Computed values

Crystal	Symmetry	Case	Theory	Remark	Electron affinity (EA) [eV]	measured
CoCl3	-	two-dimensional crystal	HISS	-	4.8	-
GaAs	P42/mnm	(100) surface, 13.8 Å film	HSE06	-	3.8	GaAs (F-43m): electron affinity 4 eV (single crystal, (100) face, photoemission yield spectroscopy)
Sr2Nb2O7	C2/m	(110) surface, 11.2 Å film	HSE06	-	1.5	-
BiRhO3(001) surface	Pnma	5.3 Å film	r2SCAN	-	3.7	-
wolframite-type GaTaO4(001) surface	P2/c	12.4 Å film	SCAN+rVV10	-	3.8	-
InGa5TeSe5	-	neutral antisite indium on the gallium sublattice (InGa) (site 1 of 5) in a sheet, 36-atom cell	r2SCAN	doubtful	3.8	-
RbBeI3(001) surface	C2/m	6.0 Å film	HISS	-	1.4	-
SrMnPdAs2(100) surface	I-4m2	4.2 Å film	PBEsol	-	4.5	-
SrCoAsO6(11-20) surface	P312	9.7 Å film	PBEsol	-	6.6	-
MgZn2N2(11-20) surface	P-3m1	8.3 Å film	r²SCAN+D3(BJ)	-	4.4	-
ordered Rb0.2K0.8F	-	slab model of the (110) surface, about 11 Å thick ({321} on the underlying cubic axes), with Tl for the outermost K	HISS	-	1.1	-
KHgTlTe	F-43m	(110) surface, 11.3 Å film	r2SCAN	doubtful: the cells may differ in a second way, such as a distortion that only some of them made, so their differences needn't come from the stated change	2.5	-
KIrS2	-	(11-20) film, about 11 Å thick (on the ordered crystal's own axes)	r2SCAN	-	2.8	-
GaAlSeS	P-3m1	sheet, 2 layers	HISS	-	4.3	-
TiMo2S6	Cm	two-dimensional crystal, 2 layers	r²SCAN+rVV10	-	6.1	-
Ga2NP(110) surface	Pmc21	15.2 Å film	HISS	-	3.7	-
ordered PbSe0.5Te0.5(110) surface	P2/m	11.5 Å film	HSE06	-	3.9	-
Ag2SnS2Se(100) surface	Cmc21	6.1 Å film	HISS+SOC	-	3.7	-
orthorhombic BaCu2Se2(001) surface	-	5.3 Å film	PBEsol	-	2.9	-
CaPb2Te3	-	(010) film, about 10 Å thick	r2SCAN	-	3.3	-
CaYO4(010) surface	Cm	7.5 Å film	PBEsol	-	5.0	-
InGaZnO4(11-20) surface	R3m	8.3 Å film	PBEsol	-	4.7	-
BaAgSF(100) surface	P4/nmm	4.2 Å film	AM05	-	2.5	-
ScBN2	P3m1	(11-20) surface, 9.1 Å film	PBEsol	-	1.5	-